Simulation summary

Formula & Case & Theory & Remark & Result \\
\hline
a-SiO$_{2}$ (4.1 OH/nm²) & reaction O-H* + SiH3Cl → O-SiH3* + HCl (first ligand exchange), 1.45 nm² cell & transition-state theory on HSE06-D3(BJ)//r2SCAN+rVV10 with a CCSD(T) cluster correction & r2SCAN+rVV10 missed its lab check on barriers; one patch of a glass that a learned potential made & log10 of the rate constant of crossing the barrier in s⁻¹ (from the adsorbed state, 300 °C) 0.7; log10 of the rate constant of crossing the barrier in s⁻¹ (from the adsorbed state, 400 °C) 2.2 \\
bare Ge(100) surface with buckled (asymmetric) dimers ordered p(2×2) & reaction MgCp2 → Mg(C5H5)* + C5H5* (dissociative adsorption), 1.28 nm² cell & transition-state theory on r2SCAN+rVV10 & this method missed its lab check on barriers & log10 of the rate constant of crossing the barrier in s⁻¹ (from an intermediate, 100 °C) 5.2; log10 of the rate constant of crossing the barrier in s⁻¹ (from an intermediate, 200 °C) 6.9; log10 of the rate constant of crossing the barrier in s⁻¹ (from an intermediate, 300 °C) 8.0; log10 of the rate constant of crossing the barrier in s⁻¹ (from an intermediate, 400 °C) 8.8 \\
2×1-reconstructed Si(001) surface with its top layer of Ge, otherwise clean & reaction SnH2* → SnH* + H* (decomposition of an adsorbed fragment; the group's H moves to a surface Ge atom that is bonded to its site) bridging neighbouring atoms of two dimers in one row (Ge and Ge), 2.36 nm² cell & transition-state theory on r2SCAN+rVV10 & this method missed its lab check on barriers; the reference surface relaxed to a lower form & log10 of the rate constant of crossing the barrier in s⁻¹ (400 °C) 9.0; log10 of the rate constant of crossing the barrier in s⁻¹ (600 °C) 9.8; log10 of the rate constant of crossing the barrier in s⁻¹ (800 °C) 10.4; log10 of the rate constant of crossing the barrier in s⁻¹ (1000 °C) 10.7 \\
amorphous Si3N4 with 4.3 NH2 and 4.3 NH per nm² & reaction NH2* + H2O2 → OOH* + NH3 (surface group's replacement), 1.16 nm² cell & transition-state theory on HSE06-D3(BJ)//r2SCAN+rVV10 & not checked against measurements; its edge-sharing tetrahedra may be unusually reactive; one patch of a glass that a learned potential made & log10 of the rate constant of crossing the barrier in s⁻¹ (from the adsorbed state, 400 °C) 2.4 \\